When Li2MgIn (Fm-3m, cubic) (r2SCAN structure) is calculated with DFT (r2SCAN), the average carrier speed at the Fermi level is 10.8 ×10⁵ m/s.

When Tl on C's site at the coherent twin boundary on (111) in C (Fd-3m) (charge -1) is calculated with DFT (r2SCAN), the net atomic charge of Tl from Bader analysis, site nearest the fault plane is 0.92 e, the shortest interatomic distance from Tl at the site adjacent to the fault plane (closest site) is 1.923 Å, the thallium Bader net charge away from the fault (bulk-like site) is 0.94 e and the nearest-neighbor distance of Tl far from the fault is 1.928 Å.

We ran LAK on r²SCAN geometries on a Zn atom (bonded to 5 O; 2.47 Å from the defect) at interstitial H (charge -1; as a hydroxyl; nearest metals Zn at 2.5 Å, Ga at 2.5 Å, In at 2.7 Å, In at 2.8 Å and Ga at 3.0 Å) in amorphous In-Ga-Zn oxide (In:Ga:Zn = 3:2:1) (remark: such values missed their lab check; a learned potential made the glass; metals trap two of the electrons, and in HSE06 such forms are almost never as stable as charge +1) and found that its ⁶⁷Zn C_Q is -16.7 MHz.

We ran hybrid DFT (HSE06) on migration of the Mg interstitial in zinc-blende indium phosphide (F-43m, cubic) (path: the lowest for long-range travel, charge +2) and found that its Em is 1.03 eV.

We ran r²SCAN+rVV10//rev-vdW-DF2 on CH4* → CH3* + H* on Mo(321) precovered with 5.4 C/nm² (1.11 nm² cell) (remark: the same calculation in rev-vdW-DF2 missed its lab check on clean surfaces' barriers; the surface itself rearranges; the layer rearranges into a lower form than its reference; the layer has a lower arrangement that the search missed; counts from the reactant's rearranged layer) and found that its forward barrier Ea,fwd, referenced to the adsorbed reactant is 0.40 eV and its reverse barrier height, Eb,rev, from products at infinite separation on the surface is 1.83 eV.

We ran RPBE at r²SCAN's lattice on the B–Te complex (B_Si–Te_Si) in diamond cubic silicon (Fd-3m, cubic) (charge 0, Cs but nearly C3v symmetry, local vibrational mode: the highest of 2) and found that its harmonic mode frequency ω (64-site supercell, Brillouin zone sampled at one point) is 663 cm⁻¹.

We ran DFT (PBEsol) on wurtzite GaN with Sc on 41.7% of the cation sites ((0001) film at +3% biaxial strain, one quasi-random Ga28Sc20N48 cell) (remark: not checked against measurements) and found that its clamped static relative permittivity perpendicular to the c axis is 12.29 and its static relative permittivity εr along c at constant strain is 18.80.

We ran DFT (r2SCAN) on the vacancy–H complex (V_N–H_i) in β-silicon nitride (charge -2, on the N site with 3 Si at 1.73 to 1.74 Å) (remark: such values missed their lab check) and found that its initial-state chemical shift of the nitrogen 1s binding energy for one atom 3.5 Å from the centre of the defect, referenced to the perfect lattice is -0.81 eV.

When interstitial Li in α-quartz SiO2 (P3221) (charge 0, spin 1/2, about C1 symmetry, nucleus: Li with 4 O at 1.82 to 2.03 Å and 1 Si at 2.58 Å, part of the defect, 2.68 Å from the atom with the most spin) is calculated with r²SCAN on HSE06 geometries (remark: this charge is never the stable one; its structure isn't quite that of the measured centre), the isotropic HFCC of ⁷Li is 3.03 MHz, the dipolar HFCC A_dip of ⁷Li (A∥ = A_iso + 2A_dip) is 0.83 MHz, the ⁷Li quadrupole coupling constant (QCC) is -0.12 MHz and the Voronoi atomic spin population ρ is 0.006 electrons.

When the reaction O-H* + HfCl4 → O-HfCl3* + HCl at a full inhibitor layer of acetic acid (bound by AcOH + OH* → C2H3O2* + H2O; 4.1 per nm²), less one molecule per cell, on amorphous MoO3 slab with a surface OH density of 4.1 per nm², modeling the native oxide on molybdenum (1.46 nm² cell, gas at 10 Pa) is calculated with transition-state theory on optB88-vdW//r²SCAN+rVV10 (remark: not checked against measurements; a structure isn't fully relaxed; from a constrained structure, not a true saddle; one patch of a glass that a learned potential made; the reference layer relaxed to a lower form; the true top may be higher; with estimated vibrations), the log10 of net reaction events per site per second at 150 °C, disregarding competing reactions is 4.2, the log10 of net reaction events per site per second at 250 °C, disregarding competing reactions is 4.1 and the log10 of net reaction events per site per second at 350 °C, disregarding competing reactions is 4.1.

When the aqueous cleavage of the Si-N bond of Si(NH2)3-NHSiH3 (a cluster model of silicon nitride) by HO2⁻ (keeping its O-O bond) (3 further explicit waters, etchant at 1 mol/L, associative path) is calculated with ωB97M-V/C-PCM//B3LYP-D4 (remark: this method missed its lab check), the ΔG(separated reactants → reactant complex) at 25 °C is 17.3 kJ/mol, the first transition-state free energy referenced to the reactants at infinite separation (silicon–oxygen bond formation, 25 °C) is 44.0 kJ/mol, the ΔG(INT1, adduct) at 25 °C relative to separated reactants is 33.0 kJ/mol, the Gibbs energy ΔG of transition state 2 (transfer of hydrogen) relative to the infinitely separated reactants at 25 °C is 65.3 kJ/mol, the free energy of intermediate 2 (an adduct) with respect to the isolated reactants at 25 °C is 68.3 kJ/mol and the Gibbs free energy of the product complex relative to the separated reactants at 25 °C is -0.1 kJ/mol.

We ran r²SCAN ΔSCF on r²SCAN+rVV10 geometries on a C atom (bonded to 2 H and 2 C; one of 4 alike) of intact adsorbed HexSH on amorphous HfO2 with 6.7 OH groups/nm² (coverage 0.84 per nm²) (remark: its lab check passed, but had no case like this; one small patch, and a learned potential made the glass) and found that its carbon 1s ionisation energy referred to the adsorbate-free surface's vacuum level after calibration against a single measured line is 289.21 eV.

We ran r²SCAN-D4//ωB97X-D3(BJ) on the gas-phase electron-impact dissociative ionization e + GeF2Br2 → GeF2Br⁺ + Br + 2e (remark: not checked against measurements) and found that its 0 K thermochemical threshold energy is 12.52 eV.

We ran DFT (r2SCAN) on (Ta, N)-codoped HfO2 in the antipolar Pbca structure (3.12% cation and 1.56% anion substitution, respectively) (stress-free, one quasi-random Hf31TaO63N cell) (remark: not checked against measurements) and found that its shortest pseudocubic lattice parameter is 5.003 Å, its second-longest pseudocubic lattice parameter is 5.061 Å and its longest pseudocubic axis is 5.226 Å.

When the step NH3* + F* → NH2* + HF* on Al3Ta(110) with Al termination is calculated with rev-vdW-DF2 (remark: this method missed its lab check; a lower minimum lies just before the saddle), the Ea relative to separately adsorbed reactants is 1.40 eV.

When the isolated neutral Ti–Hg diatomic system (lowest electronic state found, relative to the separate atoms) is calculated with scalar-relativistic Hartree-Fock (remark: not checked against measurements), the pair potential V(r) at r = 2.2 Å is 2.855 eV, the pair potential V(r) at r = 2.4 Å is 1.699 eV and the pair potential V(r) at r = 2.6 Å is 1.074 eV.

When gallium nitride (P63mc, hexagonal) (wurtzite structure, in uniaxial strain normal to (0001), lateral lattice held) is calculated with DFT (PBEsol), the Cauchy stress at 1.2% tensile strain is 4.46 GPa, the Cauchy stress at 3% tensile strain is 10.8 GPa, the Cauchy stress at 6% tensile strain is 20.2 GPa, the Cauchy stress at 9% tensile strain is 27.6 GPa, the Cauchy stress at 12% tensile strain is 32.0 GPa and the Cauchy stress at 13.3% tensile strain is 32.3 GPa.

We ran DFT (r2SCAN) on a C dangling bond (backed by three Si) near the interface of SiO2 on the polar faces of 4H-SiC (0.8 Å into the 4H-SiC from interface 2, the C face, (000-1), of 4H-SiC against SiO2, total charge 0, reaction: C• + H2 → C-H + H) (remark: one path at one site in one model; the H2 is bound to the site; the released atom ends up bonded, not free; the start is hardly a minimum; the same calculation in HSE06 missed its lab check) and found that its energy of the reaction-path starting point relative to the neutral dangling bond and H2 at infinite separation is 1.10 eV.

When gaseous PGMEA (name: 1-methoxy-2-propyl acetate) is calculated with ωB97M-V//ωB97X-D3(BJ) (remark: not checked against measurements; spin-contaminated; not a one-electron transition, so may not be a spectrum's first strong band; the ion is at best metastable), the vertical detachment energy (VDE) of the anion as a loosely bound fragment complex is 4.06 eV.

We ran harmonic transition-state theory on RPBE//rev-vdW-DF2 on the surface reaction ZnCl(ads) + H(ads) → Zn(ads) + HCl(ads) on Ni(111) (remark: no saddle was found on the path) and found that its log10 of the site-normalized forward rate constant in s⁻¹ at unit coverages, 200 °C is -3.3, its log10 of the site-normalized forward rate constant in s⁻¹ at unit coverages, 300 °C is -0.1, its log10 of the site-normalized forward rate constant in s⁻¹ at unit coverages, 400 °C is 2.2 and its log10 of the site-normalized backward rate constant in s⁻¹ at unit coverages, 300 °C is 13.1.

When a full inhibitor layer of pinacolborane (bound by HBpin + H* → BC6H12O2* + H2) on amorphous Al2O3 with 7.2 OH/nm² (1.11 nm² cell, 2.7 molecules per nm²) is calculated with r²SCAN+rVV10 (remark: this method missed its lab check on layers' densities and losses; one patch of a glass that a learned potential made; the slab has a lower form), the total reaction energy of the layer divided by its number of molecules is -1.68 eV and the reaction energy of putting back the most weakly held molecule is -1.53 eV.

We ran DFT (PBEsol) on amorphous Mo65Al35 (a-Mo65Al35) (melt-quenched) (remark: a learned potential made the glass) and found that its minimum Al–Al nearest-neighbour separation is 2.46 Å, its shortest d(Al–Mo) is 2.48 Å and its minimum Mo–Mo nearest-neighbour separation is 2.39 Å.

We ran B2GP-PLYP-D3(BJ)//ωB97X-D3(BJ) on the gas-phase DEA reaction CoCl2(OH) + e⁻ → CoCl(OH) + Cl⁻ (remark: not checked against measurements) and found that its 0 K thermochemical threshold energy is -1.69 eV.

We ran rev-vdW-DF2 on r²SCAN+rVV10 geometries on one Ne atom in HfSiO4 (amorphous) (at one cell's lowest site, centred 2.7 Å from the nearest atom of the undisturbed glass, closest contact Ne to O 2.73 Å) (remark: not checked against measurements; a learned potential made the glass) and found that its insertion energy (from the gas phase, negative when bound) is -0.05 eV.

We ran r²SCAN on r²SCAN+rVV10 geometries on an unsupported 6-cation-layer (111) slab cleaved from ferroelectric o-ZrO2 (Pca21) (polar axis c, 1×2 cell, with 2 × (OH⁻ added on the positive face and H⁺ added on the negative face) per 92 Å² cell) (remark: not checked against measurements) and found that its surface formation energy (mean of both faces, relative to the crystal and free H2O at 0 K) is 1.0 J m-2, its energy with respect to the bulk monoclinic (P21/c) phase and isolated H2O at 0 K is 279.2 meV per cation, its polymorph energy of the bulk from which the slab was cut, measured from the monoclinic (P21/c) bulk is 50.0 meV per cation and its reaction energy relative to the bare film per pair of charges added to the surfaces, with uptake of H2O (negative if favorable) is -2.353 eV.

We ran optB88-vdW//rev-vdW-DF2 on the loss of one ligand from Al(N(CH3)2)3* to form Al(N(CH3)2)2* and N(CH3)2* on aluminum/nickel-terminated NiAl(110) (remark: the same calculation in rev-vdW-DF2 missed its lab check) and found that its forward barrier Ea,fwd, referenced to the adsorbed reactant is 0.71 eV and its transition-state energy relative to the gas-phase reactant is -1.98 eV.

When the isolated neutral Cu–Ga diatomic system (lowest electronic state found, head-on collision, by centre-of-mass energy) is calculated with scalar-relativistic ωB97M-V (remark: not checked against measurements), the minimum approach distance at an energy of 1000 eV is 0.554 Å and the minimum approach distance at an energy of 3000 eV is 0.3893 Å.

We ran r²SCAN+rVV10 on a single Mo adatom on the Cu(100) surface whose outermost layer is one-quarter Au (remark: the added element's arrangement is assumed) and found that its minimum adatom–Cu distance at the TS of the lowest-barrier hop is 2.42 Å, its height above the topmost atom of the clean surface at the saddle point of the lowest-barrier hop is 1.86 Å, its Bader charge at the saddle point of the lowest-barrier hop is 0.48 e and its absolute Hirshfeld spin moment of the adatom at the saddle point of the easiest hop is 4.36 μB.

When the gas-phase conversion of ZrF4 to ZrF3I via protonolysis by HI with release of HF is calculated with PW6B95-D3(BJ)//ωB97X-D3(BJ) (remark: the same calculation in ωB97M-V missed its lab check on activation energies; the saddle lies below the separated products), the enthalpy of activation at 298 K (singlet pathway, from separated reactants) is 31.7 kJ/mol.

We ran DFT (r2SCAN) on interstitial O in amorphous InGaZnO4 of low density (5.53 g/cm³) (at a site where it rests at charge 0 as a peroxide ion, with O bonded to Zn at 1.96 Å, In at 2.13 Å, and O bonded to In at 2.18 Å, In at 2.24 Å, In at 2.33 Å) (remark: a learned potential made the glass; not checked against measurements, and a related check on crystals missed; a single hole may be bound too weakly; one site in one model; includes a lasting rearrangement of the glass) and found that its effective U parameter (correlation energy) is -0.59 eV.

When TiSi2 (Fddd) (C54 structure, axes b < a < c, in tension along [001], other stresses relaxed) is calculated with DFT (r2SCAN) (remark: past the first instability in r2SCAN), the volume change at 10% tensile strain is 7.1 %, the volume change at 12.5% tensile strain is 8.9 %, the volume change at 15% tensile strain is 10.4 %, the volume change at 17.5% tensile strain is 12.2 %, the volume change at 20% tensile strain is 13.9 % and the volume change at 22.5% tensile strain is 15.6 %.

We ran r²SCAN+rVV10 on wurtzite Al0.67Sc0.33N with Lu on 2.08% of the cation sites (stress-free, one quasi-random Al31Sc16LuN48 cell, uniform polarization reversal through the layered hexagonal structure) (remark: not checked against measurements) and found that its polarization switching barrier is 80.2 meV per formula unit, its total energy change on polarization reversal with the dopant configuration frozen is 2.8 meV per formula unit and its half the switched polarization along c is 108.8 μC/cm².